First-principles data

[r²SCAN+rVV10] CsBeUS4 in P21/m: total magnetic moment per atom = 0.00 μB per atom
[r²SCAN+U] Mg14FeVO16 in Pmmm: total magnetic moment per atom = 0.00 μB per atom
[DFT-r2SCAN] V6Mn5Ru in Immm: total magnetic moment per atom = 0.08 μB per atom
[DFT-r2SCAN] Sc6Fe2Ir in Immm: total magnetic moment per atom = 0.00 μB per atom
[DFT-r2SCAN] EuB2O4 (europium(II) metaborate) in Pbcn: total magnetic moment per atom = 1.00 μB per atom
[DFT-r2SCAN] ZrFe6Ge4 in R-3m: total magnetic moment per atom = 0.00 μB per atom
[DFT-r2SCAN] FeIr3Al4 in P4/mmm: total magnetic moment per atom = 0.00 μB per atom
[r²SCAN+U] K3Ca2MoO6 in C2/m: total magnetic moment per atom = 0.00 μB per atom
[DFT-r2SCAN] Nb3V4W2 in P-3m1: total magnetic moment per atom = 0.00 μB per atom
[DFT-r2SCAN] Sr2NpO5 in C2/c: total magnetic moment per atom = 0.00 μB per atom
[r²SCAN+U] Li4Co3V(PO4)4 in Pm: total magnetic moment per atom = 0.00 μB per atom
[r²SCAN+U+rVV10] CsLi2Cu2Br6 in C2/m: total magnetic moment per atom = 0.00 μB per atom
[DFT-r2SCAN] BaYIn in P4/nmm: total magnetic moment per atom = 0.00 μB per atom
[r²SCAN+rVV10] Rb2OsBrCl6 in P-1: total magnetic moment per atom = 0.00 μB per atom
[DFT-r2SCAN] Zr3Ti2Au3 in P63/mcm: total magnetic moment per atom = 0.22 μB per atom
[DFT-r2SCAN] VNiGe in P21/m: total magnetic moment per atom = 0.00 μB per atom